Relaxed structures from a DFT study of Hf on La's site next to N on O's site in La2O3 (P-3m1); at a 4-fold site of O

They can include metastable forms, forms that only their symmetry keeps from distorting, and reference structures, such as a clean host or a free molecule. Many lattices were held, and may come from another functional. Learned potentials proposed many of the starting structures, and made any amorphous part.

A supercell with the defect (1 Hf, 27 La, 1 N and 41 O atoms, charge -2), relaxed in r2SCAN:
70
Lattice="9.8381 -3.408 0 1.9676 -10.224 -6.127 -1.9676 10.224 -6.127" pbc="T T T"
O 9.508 -3.443 -12.099
La 1.988 -1.148 -10.807
La 0.002 2.157 -10.779
La 7.858 -4.547 -10.715
La 5.899 -1.153 -10.719
O 1.964 1.067 -10.059
O 5.979 1.154 -10.085
O 9.869 -5.688 -10.042
O 3.926 -2.32 -10.032
O 7.867 -2.281 -9.969
O 5.822 -8.101 -8.304
O 1.976 -1.139 -8.29
O 5.883 -1.124 -8.256
O 0.017 2.325 -8.26
O 3.926 2.266 -8.346
O 7.801 2.287 -8.253
O 9.885 -7.971 -8.242
O 7.854 -4.562 -8.186
O 3.924 -4.605 -8.147
La 5.897 1.155 -7.665
La 3.931 4.527 -7.689
La 0.036 4.688 -7.736
La 7.902 -9.129 -7.592
La 1.951 -5.771 -7.61
La 5.912 -5.758 -7.584
La 9.871 -5.683 -7.603
La 3.925 -2.279 -7.595
La 7.883 -2.251 -7.625
La 1.962 1.122 -7.638
O 3.903 -7.381 -6.418
O 9.902 -10.347 -6.234
O 7.806 -6.885 -6.212
O 0.037 0.088 -6.161
O 1.957 -3.322 -6.099
O 5.871 -3.315 -6.103
O 3.94 0.109 -6.12
O 7.893 0.064 -6.073
O 5.834 3.399 -6.051
O 2.022 3.505 -6.12
O 0.019 6.8 -6.083
O 3.995 6.729 -6.001
O 6.147 -10.287 -5.92
La 5.904 -8.056 -4.676
La 7.76 -4.517 -4.661
La -0.036 2.315 -4.729
La 4.003 2.289 -4.668
La 5.94 -1.066 -4.618
La 7.907 2.294 -4.614
La 2.001 5.656 -4.593
La 9.937 -7.858 -4.544
La 3.839 -4.339 -4.547
La 1.929 -1.105 -4.485
O 2.034 -5.786 -4.118
O 5.795 -5.719 -4.132
O 9.702 -5.572 -4.046
O 7.886 -2.249 -4.006
O 4.005 -2.089 -3.978
O 1.965 1.294 -3.962
O 5.948 1.191 -3.906
O 0.018 4.526 -3.903
O 3.912 4.494 -3.825
O 7.809 -4.558 -2.25
O 4.056 -4.489 -2.172
O 5.92 -1.149 -2.159
O 0.075 2.156 -2.245
N 1.928 -0.653 -1.898
Hf 1.954 1.364 -1.888
La 9.922 -5.596 -1.571
La 7.871 -2.319 -1.519
La 3.808 -2.168 -1.54

A supercell with the defect (1 Hf, 27 La, 1 N and 41 O atoms, charge -2), relaxed in HSE06:
70
Lattice="9.8381 -3.408 0 1.9676 -10.224 -6.127 -1.9676 10.224 -6.127" pbc="T T T"
O 9.47 -3.443 -12.107
La 1.996 -1.166 -10.78
La 0.003 2.156 -10.773
La 7.854 -4.541 -10.712
La 5.893 -1.16 -10.708
O 1.959 1.054 -10.062
O 5.982 1.152 -10.087
O 9.869 -5.692 -10.036
O 3.923 -2.331 -10.018
O 7.873 -2.274 -9.964
O 3.922 2.263 -8.363
O 5.823 -8.115 -8.315
O 1.979 -1.145 -8.281
O 5.881 -1.126 -8.261
O 0.024 2.336 -8.266
O 9.891 -7.969 -8.239
O 7.855 -4.56 -8.185
O 7.795 2.282 -8.243
O 3.926 -4.61 -8.138
La 5.884 1.15 -7.676
La 3.922 4.516 -7.695
La 0.038 4.711 -7.746
La 7.908 -9.133 -7.597
La 1.95 -5.783 -7.628
La 5.919 -5.773 -7.597
La 9.866 -5.681 -7.613
La 3.934 -2.287 -7.596
La 7.892 -2.246 -7.634
La 1.957 1.121 -7.649
O 3.895 -7.404 -6.432
O 9.926 -10.361 -6.257
O 7.775 -6.896 -6.235
O 0.033 0.116 -6.18
O 1.958 -3.31 -6.08
O 5.869 -3.292 -6.088
O 3.961 0.138 -6.133
O 7.889 0.052 -6.057
O 2.041 3.52 -6.122
O 0.012 6.815 -6.085
O 5.813 3.382 -6.045
O 3.996 6.717 -5.963
O 6.157 -10.305 -5.904
La 5.905 -8.065 -4.673
La -0.042 2.312 -4.729
La 4.012 2.281 -4.667
La 7.733 -4.509 -4.646
La 5.948 -1.064 -4.606
La 7.906 2.29 -4.605
La 2.017 5.645 -4.586
La 9.953 -7.845 -4.522
La 3.823 -4.317 -4.526
La 1.918 -1.116 -4.476
O 2.033 -5.783 -4.117
O 5.782 -5.721 -4.135
O 9.68 -5.565 -4.059
O 7.884 -2.251 -3.998
O 4.001 -2.066 -3.981
O 1.963 1.294 -3.973
O 5.959 1.189 -3.895
O 0.016 4.528 -3.91
O 3.914 4.486 -3.817
O 7.793 -4.563 -2.251
O 0.074 2.157 -2.266
O 4.062 -4.478 -2.164
O 5.92 -1.15 -2.155
N 1.916 -0.646 -1.906
Hf 1.951 1.363 -1.909
La 9.922 -5.597 -1.586
La 3.791 -2.158 -1.554
La 7.875 -2.321 -1.521

A supercell with the defect (1 Hf, 27 La, 1 N and 41 O atoms, charge -2), relaxed in PBEsol:
70
Lattice="9.8381 -3.408 0 1.9676 -10.224 -6.127 -1.9676 10.224 -6.127" pbc="T T T"
O 9.465 -3.434 -12.111
La 1.997 -1.166 -10.779
La -0.002 2.163 -10.774
La 7.85 -4.54 -10.714
La 5.89 -1.162 -10.706
O 1.957 1.063 -10.061
O 5.983 1.152 -10.087
O 9.864 -5.687 -10.037
O 3.929 -2.325 -10.013
O 7.871 -2.277 -9.965
O 3.924 2.26 -8.36
O 5.831 -8.112 -8.316
O 1.977 -1.142 -8.291
O 5.884 -1.128 -8.263
O 0.019 2.325 -8.268
O 7.807 2.294 -8.261
O 9.889 -7.966 -8.248
O 7.85 -4.56 -8.188
O 3.932 -4.606 -8.147
La 1.96 1.121 -7.65
La 5.897 1.153 -7.676
La 3.912 4.52 -7.699
La 0.041 4.687 -7.733
La 7.916 -9.129 -7.6
La 1.957 -5.783 -7.633
La 5.917 -5.781 -7.601
La 9.868 -5.683 -7.615
La 3.932 -2.284 -7.595
La 7.889 -2.251 -7.632
O 3.895 -7.388 -6.436
O 9.935 -10.355 -6.26
O 7.786 -6.897 -6.231
O 0.036 0.104 -6.174
O 1.955 -3.3 -6.073
O 5.857 -3.291 -6.068
O 3.959 0.123 -6.126
O 7.895 0.059 -6.06
O 2.028 3.53 -6.143
O 0.019 6.819 -6.089
O 5.823 3.379 -6.046
O 3.986 6.713 -5.96
O 6.144 -10.306 -5.896
La 5.904 -8.068 -4.672
La -0.047 2.314 -4.728
La 4.016 2.28 -4.67
La 7.745 -4.514 -4.641
La 5.936 -1.072 -4.604
La 7.907 2.29 -4.607
La 2.014 5.652 -4.588
La 9.943 -7.852 -4.534
La 3.839 -4.327 -4.539
La 1.919 -1.101 -4.489
O 2.032 -5.774 -4.094
O 5.791 -5.722 -4.119
O 9.697 -5.569 -4.029
O 7.882 -2.254 -3.996
O 3.985 -2.081 -3.957
O 1.964 1.296 -3.982
O 5.957 1.186 -3.893
O 0.022 4.527 -3.909
O 3.916 4.481 -3.822
O 0.069 2.158 -2.271
O 7.794 -4.558 -2.247
O 4.044 -4.474 -2.182
O 5.912 -1.15 -2.15
N 1.914 -0.663 -1.928
Hf 1.951 1.365 -1.909
La 9.909 -5.59 -1.574
La 7.878 -2.314 -1.522
La 3.797 -2.157 -1.541

A supercell with the defect (1 Hf, 27 La, 1 N and 41 O atoms, charge -2), relaxed in RPBE:
70
Lattice="9.8381 -3.408 0 1.9676 -10.224 -6.127 -1.9676 10.224 -6.127" pbc="T T T"
O 9.531 -3.434 -12.097
La 1.986 -1.142 -10.816
La 0.004 2.159 -10.779
La 7.86 -4.544 -10.722
La 5.89 -1.152 -10.725
O 9.867 -5.688 -10.051
O 1.962 1.069 -10.057
O 5.979 1.154 -10.096
O 3.923 -2.322 -10.036
O 7.861 -2.274 -9.98
O 5.831 -8.101 -8.296
O 1.976 -1.138 -8.287
O 5.879 -1.123 -8.262
O 0.017 2.325 -8.257
O 3.925 2.267 -8.349
O 7.805 2.281 -8.256
O 9.89 -7.967 -8.244
O 7.856 -4.557 -8.196
O 3.928 -4.603 -8.142
La 5.892 1.154 -7.667
La 3.932 4.525 -7.685
La 0.039 4.689 -7.735
La 7.912 -9.125 -7.589
La 1.954 -5.769 -7.61
La 5.917 -5.755 -7.584
La 9.869 -5.68 -7.605
La 3.924 -2.277 -7.597
La 7.881 -2.249 -7.629
La 1.961 1.122 -7.634
O 3.904 -7.364 -6.399
O 9.905 -10.336 -6.238
O 7.814 -6.877 -6.219
O 0.03 0.088 -6.159
O 1.956 -3.322 -6.095
O 5.878 -3.312 -6.104
O 3.948 0.113 -6.124
O 7.89 0.058 -6.069
O 5.832 3.394 -6.054
O 2.027 3.505 -6.121
O 0.018 6.796 -6.092
O 3.992 6.727 -6
O 6.121 -10.28 -5.919
La 5.9 -8.054 -4.678
La 7.76 -4.514 -4.657
La -0.037 2.314 -4.728
La 4.006 2.288 -4.667
La 3.839 -4.343 -4.551
La 5.942 -1.064 -4.618
La 7.909 2.293 -4.618
La 2.005 5.655 -4.597
La 9.942 -7.859 -4.546
La 1.927 -1.112 -4.481
O 2.034 -5.785 -4.112
O 5.797 -5.718 -4.136
O 9.701 -5.574 -4.037
O 7.883 -2.248 -3.998
O 4.003 -2.09 -3.976
O 1.966 1.286 -3.963
O 5.952 1.189 -3.904
O 0.02 4.526 -3.907
O 3.916 4.495 -3.828
O 7.809 -4.558 -2.239
O 4.057 -4.49 -2.176
O 0.067 2.156 -2.24
O 5.917 -1.147 -2.148
N 1.926 -0.676 -1.903
Hf 1.954 1.354 -1.872
La 9.927 -5.604 -1.57
La 7.867 -2.317 -1.514
La 3.802 -2.174 -1.541
